## tetragonal In4C2SSe [#82]
PET-OMAD-S (machine-learned potential) results
VRH shear modulus G: 35.70 GPa
Hill-averaged Young's modulus: 92.88 GPa
elastic constant C11: 110.7 GPa
elastic constant C12: 61.31 GPa
elastic constant C13: 62.51 GPa
elastic constant C33: 105.9 GPa

## monoclinic In2AlGaSbAs3 [#8]
SevenNet-0+D3(BJ) (machine-learned potential) results
VRH shear modulus G: 19.36 GPa
Hill-averaged Young's modulus: 51.92 GPa
VRH Poisson's ratio: 0.341
HV (empirical estimate): 2.924 GPa
speed of sound (longitudinal, polycrystalline): 3.938 km s⁻¹
speed of sound (shear waves, polycrystal): 1.935 km s⁻¹

## monoclinic MgTa2O6 [#12]
SevenNet-l3i5 (machine-learned potential) results
VRH shear modulus G: 32.45 GPa
Hill-averaged Young's modulus: 88.61 GPa
VRH Poisson's ratio: 0.365
speed of sound (longitudinal, polycrystalline): 4.685 km s⁻¹
speed of sound (shear waves, polycrystal): 2.158 km s⁻¹
θD^el: 309.7 K

## KTlSi [P-6m2]
PET-MAD-S 1.6 (machine-learned potential) results
VRH shear modulus G: 17.71 GPa
Hill-averaged Young's modulus: 42.96 GPa
elastic constant C11: 72.61 GPa
elastic constant C12: 21.79 GPa
elastic constant C13: 4.65 GPa
elastic constant C33: 36.36 GPa

## monoclinic Ag4SiGeSe6 [#8]
MACE-MPA-0 (machine-learned potential) results
VRH shear modulus G: 9.68 GPa
Hill-averaged Young's modulus: 26.82 GPa
VRH Poisson's ratio: 0.386
speed of sound (longitudinal, polycrystalline): 3.127 km s⁻¹
speed of sound (shear waves, polycrystal): 1.350 km s⁻¹
θD^el: 152.8 K

## Sc2PbSb [R-3m]
MACE-MPA-0 (machine-learned potential) results
VRH shear modulus G: 22.36 GPa
Hill-averaged Young's modulus: 59.38 GPa
elastic constant C11: 84.15 GPa
elastic constant C12: 40.63 GPa
elastic constant C13: 47.95 GPa
elastic constant C33: 76.97 GPa

## cubic IrRhZnAl [#216]
SevenNet-l3i5 (machine-learned potential) results
VRH shear modulus G: 58.17 GPa
Hill-averaged Young's modulus: 159.1 GPa
elastic constant C11: 247.2 GPa
elastic constant C12: 176.1 GPa
elastic constant C44: 80.95 GPa
VRH Poisson's ratio: 0.367

## IrCu7 [Fm-3m]
PET-OMat-S (machine-learned potential) results
VRH shear modulus G: 55.79 GPa
Hill-averaged Young's modulus: 150.6 GPa
elastic constant C11: 201.9 GPa
elastic constant C12: 148.6 GPa
elastic constant C44: 91.10 GPa
VRH Poisson's ratio: 0.349

## tetragonal La2Co4ZnGe3 [#115]
MACE-MPA-0 (machine-learned potential) results
VRH shear modulus G: 38.15 GPa
Hill-averaged Young's modulus: 101.9 GPa
elastic constant C11: 151.7 GPa
elastic constant C12: 54.63 GPa
elastic constant C13: 96.17 GPa
elastic constant C33: 146.7 GPa

## CdGePBi [I212121]
LDA results
VRH shear modulus G: 22.75 GPa
Hill-averaged Young's modulus: 59.92 GPa
VRH Poisson's ratio: 0.317
speed of sound (longitudinal, polycrystalline): 3.575 km s⁻¹
speed of sound (shear waves, polycrystal): 1.852 km s⁻¹
θD^el: 206.8 K

## cubic Ca3PbF8 [#221]
PET-MAD-S 1.6 (machine-learned potential) results
VRH shear modulus G: 37.46 GPa
Hill-averaged Young's modulus: 97.34 GPa
ω_max(Γ) of the simulation cell: 384.3 cm⁻¹
CaF2–PbF2 mixing energy (Fm-3m endmembers as reference): 17.26 meV atom⁻¹
VRH Poisson's ratio: 0.299
speed of sound (longitudinal, polycrystalline): 5.341 km s⁻¹

## VWRhPt [Pmmm]
PET-OMat-S (machine-learned potential) results
VRH shear modulus G: 130.2 GPa
Hill-averaged Young's modulus: 334.7 GPa
VRH Poisson's ratio: 0.285
speed of sound (longitudinal, polycrystalline): 5.343 km s⁻¹
speed of sound (shear waves, polycrystal): 2.930 km s⁻¹
θD^el: 398.1 K

## Na2YScS4 [P-3m1]
PBEsol results
VRH shear modulus G: 28.32 GPa
Hill-averaged Young's modulus: 71.89 GPa
elastic constant C11: 111.1 GPa
elastic constant C12: 31.65 GPa
elastic constant C13: 24.67 GPa

## tetragonal HfZnIn2 [#123]
PET-OMAD-S (machine-learned potential) results
VRH shear modulus G: 46.10 GPa
Hill-averaged Young's modulus: 118.2 GPa
elastic constant C11: 136.7 GPa
elastic constant C12: 65.37 GPa
elastic constant C13: 66.83 GPa
elastic constant C33: 140.9 GPa

## orthorhombic BaCaSi [#62]
r2SCAN results
VRH shear modulus G: 20.35 GPa
Hill-averaged Young's modulus: 50.76 GPa
VRH Poisson's ratio: 0.247
speed of sound (longitudinal, polycrystalline): 4.198 km s⁻¹
speed of sound (shear waves, polycrystal): 2.433 km s⁻¹

## orthorhombic ordered Ge0.5Si0.5O2 [#65]
PBEsol results
VRH shear modulus G: 167.0 GPa
Hill-averaged Young's modulus: 413.4 GPa
VRH Poisson's ratio: 0.237
speed of sound (longitudinal, polycrystalline): 9.580 km s⁻¹
speed of sound (shear waves, polycrystal): 5.621 km s⁻¹